DFT results

compound, symmetry, method, result
Zr2RhZn, P4/mmm, r2SCAN, bulk resistivity times mean free path along the axis where the product is largest 12.5 ×10⁻¹⁶ Ω m²
cubic ordered Sr0.25Ca0.75F2, "Pm-3m, #221", r2SCAN, mean Bader charge on strontium atoms 1.71 e; mean Bader charge on calcium atoms 1.70 e; mean Bader charge on fluorine atoms -0.85 e
tetragonal NbVPd2, "P4/mmm, #123", r2SCAN, average volume per atom 15.3 Å³/atom
tetragonal ordered Pt2Ge0.5Si0.5, "P4/mmm, #123", r2SCAN, plasma frequency 7.12 eV; RMS Fermi velocity 11.6 ×10⁵ m/s; interconnect figure of merit ρλ 11.6 ×10⁻¹⁶ Ω m²; minimum plasma frequency 5.86 eV; maximum plasma frequency 9.14 eV; product of bulk resistivity and mean free path (ρ0λ) along the optimal axis 6.81 ×10⁻¹⁶ Ω m²